Computed values

r²SCAN+rVV10 gives Cr2VTe4 [C2/m] a crystal density of 6.43 g/cm3, a formation energy with respect to competing phases of 3 meV/atom, an E_coh of 3.71 eV atom⁻¹ and a density of states at the Fermi level of 0.37 per eV per atom.
r2SCAN gives Bi3IrO7 [Cmcm, no. 63] a crystal density of 10.03 g/cm3, a formation energy with respect to competing phases of 32 meV/atom, an E_coh of 4.22 eV atom⁻¹ and a density of states at the Fermi level of 0.26 per eV per atom.
r²SCAN+U predicts that V3O6(AsO4) [P-4, no. 81] has a crystal density of 3.75 g/cm3 and a formation energy with respect to competing phases of 5 meV/atom.
r²SCAN+U gives inverse trirutile Cr2WO6 a crystal density of 6.81 g/cm3 and a formation energy with respect to competing phases of -19 meV/atom. In experiments on Cr2WO6 (P42/mnm), the density is 6680 kg/m³.